Within PBEsol on r2SCAN geometries, one impact of a neutral 35 eV Ar atom on fluorinated (-111) facet of m-HfO2 carrying 18.3 F per nm² (incident along the normal, aimed at a point 0.1 Å from the highest Hf atom, on a line that passes 0.54 Å from F 1.8 Å above the top and 0.10 Å from Hf at the top, slab at 0 K, at the moment of the greatest force on the projectile) (remark: not checked against measurements; one trajectory, not a mean) is found to have a potential energy referenced to the undisturbed surface and a distant projectile of 11.61 eV.

One impact of a neutral 6.8 eV Xe atom on Pt(111) without adsorbates (configuration of maximum force on the projectile, approach at 45° from perpendicular, extrapolated incoming path passing two first-layer Pt atoms at 1.63 and 1.95 Å, target temperature 0 K) was studied in r2SCAN+rVV10 on r2SCAN geometries (remark: not checked against measurements; one trajectory, not a mean), where its potential energy referenced to the undisturbed surface and a distant projectile equals 2.35 eV.

Within RPBE on r2SCAN geometries, one impact of a neutral 25 eV Cl atom on W(110) without adsorbates (0° off normal, aimed 0.1 Å from the uppermost W, initial line of flight 0.10 Å from top W and 1.48 Å from W at depth 2.1 Å, T_sub = 0 K, at the time step with the largest force on the projectile) (remark: not checked against measurements; one trajectory, not a mean) is found to have a potential energy referenced to the undisturbed surface and a distant projectile of 22.40 eV.

One impact of a neutral 5 eV Cl atom on pristine Si(100) in the p(2×2) asymmetric-dimer structure (0° off normal, aimed 0.1 Å from the uppermost Si, initial line of flight 0.10 Å from top Si and 1.82 Å from Si at depth 1.4 Å, T_sub = 0 K, at the time step with the largest force on the projectile) was studied in r2SCAN+rVV10 on r2SCAN geometries (remark: not checked against measurements; one trajectory, not a mean), where its potential energy referenced to the undisturbed surface and a distant projectile equals 0.16 eV.